DFT-PBEsol predicts that SnZnAg2SeTe3 (space group Cm) has a volume of 29.7 Å³ per atom.
DFT-PBEsol gives Pd6PtCoSi8 (space group Pm) a volume of 14.2 Å³ per atom.
DFT-r2SCAN gives Ir2SrBaO6 (space group P3m1) a volume of 14.5 Å³ per atom.
DFT-r2SCAN gives IrBaGeO6 (space group P312) (under biaxial strain of +1% in the (0001) plane) a volume of 14.8 Å³ per atom.